Computed values

DFT-r2SCAN predicts that monoclinic TlUO3F (P21/m) has an average partial charge on thallium by Bader partitioning of 0.86 e, an average partial charge on uranium by Bader partitioning of 3.07 e, an average partial charge on oxygen by Bader partitioning of -1.05 e and an average partial charge on fluorine by Bader partitioning of -0.77 e.
DFT-r2SCAN gives tetragonal NbV2Sn (P4/mmm) an average partial charge on niobium by Bader partitioning of 0.06 e, an average partial charge on vanadium by Bader partitioning of 0.37 e and an average partial charge on tin by Bader partitioning of -0.80 e.
DFT-r2SCAN gives tetragonal CaScSe2 (P4/nmm) an average partial charge on calcium by Bader partitioning of 1.45 e, an average partial charge on scandium by Bader partitioning of 1.61 e and an average partial charge on selenium by Bader partitioning of -1.53 e.
DFT-r2SCAN gives orthorhombic Gd3Co3Ga (Cmcm) an average partial charge on gadolinium by Bader partitioning of 1.26 e, an average partial charge on cobalt by Bader partitioning of -1.03 e and an average partial charge on gallium by Bader partitioning of -0.71 e.